| compound | symmetry | system | functional | remark | result |
|---|---|---|---|---|---|
| hexagonal Sr₃RhN₃ | P6₃/m | neutral V_Rh center, periodic cell with 28 atoms | r2SCAN | - | mean outward displacement of first-shell atoms from the defect site 0.427 angstrom; maximum change in position of a host atom 0.427 angstrom |
| trigonal Ga₆TeSe₂S₃ | P3m1 | - | HSE06+D3(BJ) | - | calculated widest DOS gap near the Fermi level EF 0.891 eV; calculated E_gap (HOMO-LUMO) 0.891 eV |
| monoclinic Mn₃Ga₂Al₂ | C2/m | (100)-oriented surface, slab thickness = 12.1 Å | HSE06 | - | vacuum work function 4.51 eV |
| orthorhombic Zr₂RuRh | Amm2 | - | r2SCAN | - | atomic volume 17.8 Å³/atom |
| tetragonal CaNiCN | P4/nmm | - | MACE-MPA-0 (machine-learned potential) | - | lowest Γ-point phonon frequency excluding acoustic modes (imaginary reported as negative) 120.4 cm-1 |
| monoclinic ZrNbSn₂S₈ | Pm | - | HSE03 | - | DOS near EF (about ±0.4 eV) 0.192 states/eV per atom |
| TeSe₂ | - | Ta_Te center in a sheet, 1 out of 16 | LDA | doubtful: it includes the strain energy of another functional's geometry | substitutional energy -2.14 eV |
| tetragonal CaLa₂CBi | P4/mmm | neutral Bi_Ca center, periodic cell with 30 atoms | HSE06 | - | DOS near EF (about ±0.4 eV) 0.298 states/eV per atom |
| tetragonal Cr₂Co₅NiS₈ | I4̄m2 | - | r2SCAN | - | atomic volume 16.5 Å³/atom |
| Li2NbO3 | C2/m | (010) surface, 13.2 Å film | HSE06 | - | conduction band minimum below the vacuum level 2.57 eV |
| orthorhombic MgAuAg₃ | Cmcm | (001)-oriented surface, slab thickness = 8.1 Å | PBEsol | - | DOS near EF (about ±0.2 eV) 0.342 states/eV per atom |
| rhombohedral MgLa₂GeO₆ | R3̄ | Sb_Mg center, 1 out of 7 | DSH | - | calculated E_gap (HOMO-LUMO) 2.166 eV; net spin magnetic moment per cell 1 μB; largest atomic spin magnetic moment 0.156 μB |